Computed values

1. initial complex formed between MoOCl4 and PH3 in the gas phase before protolytic cleavage to MoO(PH2)Cl3 and HCl, total electron spin 0: ωB97X-D3(BJ) entropy at 298 K and 1 bar relative to the separated reactants -141.7 J/(mol K), total Hirshfeld charge on the first reactant's atoms -0.15 e
2. reactant complex of the gas-phase protolysis Sc(acac)3 + HCl → Sc(acac)2Cl + Hacac, singlet; Hacac: acetylacetone (enol), acac: acetylacetonate: ωB97X-D3(BJ) entropy at 298 K and 1 bar relative to the separated reactants -130.1 J/(mol K), total Hirshfeld charge on the first reactant's atoms 0.07 e
3. post-reaction complex of the gas-phase protolysis TiH2Cl2 + H2 → TiH3Cl + HCl, total electron spin 0: ωB97X-D3(BJ) entropy at 298 K and 1 bar relative to the separated reactants -98.9 J/(mol K), total Hirshfeld charge on the first reactant's atoms -0.02 e
4. initial complex formed between AlCl3 and CH3SH in the gas phase before protolytic cleavage to Al(CH3S)Cl2 and HCl, total electron spin 0: ωB97X-D3(BJ) entropy at 298 K and 1 bar relative to the separated reactants -147.8 J/(mol K), total Hirshfeld charge on the first reactant's atoms -0.35 e